Calculated properties

compound; space group; system; theory; remark; cleavage energy [J/m²]
PtSSe; R-3m; 2D form, 1-layer; r2SCAN+D3(BJ); -; 0.4
AsNbO₄; P-1; 2D form, 2-layer; SevenNet-0+D3(BJ) (machine-learned potential); -; 0.4
SbSe2; P-3m1; sheet, 2 layers; vdW-DF2; -; 0.3
Ca₂CdI₆; P-31m; 2D form, 1-layer; r2SCAN+D3(BJ); -; 0.2
MoSSe; Pnnm; 2D form, 3-layer; HSE06+D3; -; 0.4
AgC₄N₃; Ima2; 2D form, 1-layer; r2SCAN+D4; -; 0.3
AsSeCl; C2/m; sheet, 1 layer; r2SCAN+D3(BJ); -; 0.3
MoTe2; P63mc; sheet, 1 layer; r2SCAN+rVV10; -; 0.3
Hf2TiSnS8; C2/m; sheet, 1 layer; r2SCAN+D3(BJ); -; 0.3
ZrSn2Se6; P-31m; sheet, 1 layer; r2SCAN+D3(BJ); -; 0.3
RhSbS₃; P2₁/m; 2D form, 2-layer; r2SCAN+D3(BJ); -; 0.4
TeSe₂; R-3m; 2D form, 3-layer; HSE06+D3; -; 0.2
TlOCl; Pmmn; 2D form, 2-layer; HSE06+D3; -; 0.2
In₂ZrSe₃; P2₁/m; 2D form, 2-layer; r2SCAN+rVV10; -; 0.4
AsSe2; C2/m; sheet, 2 layers; HSE06+D3; -; 0.3
TiHf₂S₆; P-31m; 2D form, 1-layer; rev-vdW-DF2; -; 0.3
ZrTe2; P63mc; sheet, 3 layers; r2SCAN+D3(BJ); -; 0.4
Pb2SBr2; Cmcm; sheet, 2 layers; r2SCAN+rVV10; -; 0.5
InBr₃; C2/m; 2D form, 2-layer; BEEF-vdW; -; 0.2
InGeS₃; P-31m; 2D form, 1-layer; r2SCAN+D3(BJ)-ATM; -; 0.2
Mo₃S₃SeTe₂; Cm; 2D form, 1-layer; r2SCAN+D3(BJ); -; 0.5
α-ZrI₂; -; 2D form, 2-layer; rVV10; -; 0.3
Bi₅SbSe₂Te₇; Cm; 2D form, 1-layer; r2SCAN+D3(BJ); -; 0.3
TaMo₂S₆; Cm; 2D form, 2-layer; rVV10; -; 0.5
gray As; R-3m; 2D form, 2-layer; rVV10; doubtful; 0.6